{"formula": "La1 Pr1 Sn6", "sg": "No. 38", "xc": "r2SCAN", "bulk modulus [GPa]": 57}
{"formula": "IrSb3", "sg": "Im-3", "xc": "r2SCAN+rVV10", "density [g/cm³]": 9.22, "energy above competing phases [meV/atom]": -64, "cohesive energy [eV/atom]": 4.38, "experimental value": "density 9.35 g/cm³ (skutterudite, 298 K, X-ray density)"}